Relaxed structures from a DFT study of Li on Ga's site next to interstitial Li in Ga2O3 (C2/m); on the Ga site with 4 O at a mean 1.84 Å

They can include metastable forms, forms that only their symmetry keeps from distorting, and reference structures, such as a clean host or a free molecule. Many lattices were held, and may come from another functional. Learned potentials proposed many of the starting structures, and made any amorphous part.

A supercell with the defect (67 Ga, 2 Li and 102 O atoms, net moment 1 μB), relaxed in HSE06:
171
Lattice="-3.3507 -4.5598 -11.2842 -1.3888 -12.1593 5.641 -10.8679 6.0797 -5.6454" pbc="T T T"
Ga -13.509 1.527 -15.267
O -13.065 -4.557 -13.494
O -13.063 -1.51 -13.495
O -13.058 1.528 -13.494
Ga -10.174 -3.039 -12.95
Ga -10.175 0.001 -12.949
O -9.187 -4.556 -12.688
O -9.19 -1.518 -12.656
Ga -13.421 -6.068 -12.347
Ga -13.404 -3.032 -12.338
Ga -13.408 0.008 -12.335
O -11.555 -6.1 -11.654
O -11.53 -3.015 -11.669
O -11.519 0.014 -11.654
O -5.334 -4.521 -11.646
O -7.305 -6.082 -11.017
O -13.622 -7.6 -10.921
O -13.555 -4.564 -10.914
O -7.448 -3.038 -10.904
O -13.576 -1.506 -10.93
Ga -11.789 -7.617 -10.296
Ga -5.476 -6.113 -10.343
Ga -11.64 -4.521 -10.26
Ga -11.676 1.52 -10.253
Ga -11.667 -10.646 -10.248
Ga -5.573 -3.048 -10.24
Ga -11.696 -1.506 -10.238
O -9.812 -7.675 -10.026
O -3.612 -6.08 -9.921
O -9.794 -4.539 -9.947
O -9.792 -1.492 -9.914
O -9.765 1.525 -9.918
Ga -8.705 -9.14 -9.632
Ga -8.854 -3.05 -9.641
Ga -8.779 0.003 -9.622
Li -7.659 -5.493 -9.326
O -12.015 -12.158 -9.085
O -12.009 -9.117 -9.095
O -5.856 -7.593 -9.099
O -11.902 -6.104 -9.078
O -5.943 -4.602 -9.077
O -12.068 -3.017 -9.081
O -5.89 -1.522 -9.081
O -12.039 0.015 -9.08
O -12.014 3.032 -9.093
Li -9.803 -6.071 -9.015
O -8.335 -9.101 -7.856
O -8.337 -3.053 -7.859
O -8.305 -0.012 -7.852
O -8.328 -12.161 -7.843
O -8.392 -6.067 -7.794
Ga -5.447 -13.671 -7.3
Ga -5.44 -10.63 -7.307
Ga -11.566 -9.118 -7.314
Ga -5.428 -7.593 -7.319
Ga -11.637 -6.082 -7.251
Ga -5.444 -4.561 -7.297
Ga -11.582 -3.04 -7.317
Ga -5.455 -1.524 -7.305
Ga -11.556 -0.008 -7.313
Ga -11.517 3.021 -7.335
O -10.579 -7.585 -7.087
O -4.458 -12.151 -7.014
O -10.58 -10.634 -7.022
O -4.444 -9.116 -7.014
O -4.445 -6.072 -7.018
O -10.619 -4.572 -7.015
O -4.456 -3.041 -7.026
O -10.577 -1.531 -7.02
O -10.544 1.498 -7.032
O -10.564 4.559 -7.034
Ga -8.669 -13.693 -6.682
Ga -8.67 -10.633 -6.692
Ga -8.644 -7.562 -6.691
Ga -8.682 -4.575 -6.677
Ga -2.542 -3.036 -6.692
Ga -8.663 -1.538 -6.702
Ga -8.644 1.509 -6.699
O -6.78 -13.67 -6.001
O -6.783 -10.627 -6.014
O -12.906 -9.111 -6.02
O -6.757 -7.599 -6.004
O -12.946 -6.086 -5.983
O -6.771 -4.556 -5.987
O -6.782 -1.532 -5.998
O -6.776 1.521 -6.01
O -8.833 -12.152 -5.281
O -8.83 -9.103 -5.296
O -2.705 -4.549 -5.28
O -8.837 -3.053 -5.276
O -2.715 -1.526 -5.291
O -8.817 -0.018 -5.278
O -8.82 3.039 -5.289
O -8.827 -6.077 -5.226
Ga -6.953 -12.154 -4.598
Ga -6.934 -9.112 -4.606
Ga -13.086 -7.605 -4.592
Ga -6.937 -6.073 -4.585
Ga -6.947 -3.044 -4.59
Ga -6.946 -0.013 -4.578
Ga -6.935 3.035 -4.598
O -5.052 -15.211 -4.252
O -5.042 -12.142 -4.27
O -5.022 -9.12 -4.267
O -11.165 -7.602 -4.303
O -5.024 -6.074 -4.262
O -11.176 -4.566 -4.27
O -5.04 -3.044 -4.261
O -11.161 -1.523 -4.272
O -5.037 0.003 -4.293
O -11.131 1.512 -4.276
Ga -4.094 -13.677 -3.97
Ga -4.031 -10.635 -3.978
Ga -10.164 -9.114 -3.994
Ga -4.041 -7.596 -3.98
Ga -10.186 -6.085 -3.974
Ga -4.037 -4.553 -3.971
Ga -10.183 -3.048 -3.985
Ga -4.059 -1.52 -3.998
Ga -10.158 -0.012 -3.986
Ga -10.15 3.035 -3.984
O -7.291 -10.63 -3.445
O -7.267 -7.6 -3.435
O -7.264 -4.55 -3.412
O -7.259 -1.538 -3.405
O -7.29 1.52 -3.44
O -3.579 -1.529 -2.25
O -3.583 -13.669 -2.211
O -3.576 -10.649 -2.2
O -9.709 -9.12 -2.218
O -3.592 -7.594 -2.202
O -9.723 -6.09 -2.207
O -3.62 -4.531 -2.189
O -9.732 -3.041 -2.209
O -3.589 1.503 -2.189
Ga -6.832 -10.637 -1.672
Ga -6.813 -7.602 -1.663
Ga -6.83 -4.565 -1.642
Ga -6.823 -1.515 -1.614
O -5.853 -12.162 -1.385
O -5.834 -9.126 -1.371
O -5.838 -6.079 -1.356
O -11.967 -4.548 -1.384
O -5.878 -3.048 -1.173
Ga -3.919 -6.069 -1.05
Ga -10.073 -4.571 -1.069
Ga -3.959 -12.159 -1.038
Ga -3.927 -9.117 -1.043
Ga -10.046 -7.607 -1.047
Ga -3.895 -2.994 -1.01
Ga -3.928 -0.042 -1.021
O -2.046 -9.122 -0.358
O -8.157 -7.598 -0.366
O -2.026 -6.088 -0.37
O -8.203 -4.573 -0.38
O -1.961 -3.092 -0.386
O -4.104 -10.64 0.371
O -4.09 -7.597 0.365
O -10.218 -6.08 0.36
O -4.051 -4.565 0.363
Ga -2.204 -7.597 1.044
Ga -2.166 -4.563 1.039
Ga -2.222 -10.631 1.062
O -6.418 -9.124 1.377
O -6.4 -6.074 1.372
Ga -5.437 -10.647 1.681
Ga -5.429 -7.606 1.666
O -2.547 -12.162 2.205
O -2.554 -9.112 2.211
O -2.54 -6.073 2.202
Ga -2.071 -12.155 3.969
